Calculated properties

| Crystal | Symmetry | Theory | Result |
|---|---|---|---|
| rubidium zinc phosphate (RbZnPO4) | P21 | r²SCAN | single-crystal elastic constant C11 69.9 GPa; single-crystal elastic constant C12 30.6 GPa; single-crystal elastic constant C13 28.5 GPa; single-crystal elastic constant C22 93.3 GPa; single-crystal elastic constant C23 33.1 GPa; single-crystal elastic constant C33 46.3 GPa |
| AgTh2 | I4/mcm | r²SCAN | N(EF) including spin-orbit coupling 1.20 per eV per atom |
| HfKLiTe3 | P21/m | r²SCAN+rVV10 | centre of gravity of the occupied Te 5p states with respect to the top of the valence band -2.13 eV |
| AlY2 | Pnma | r²SCAN | average atomic basin volume of yttrium from Bader analysis 20.4 Å3; average atomic basin volume of aluminum from Bader analysis 39.5 Å3 |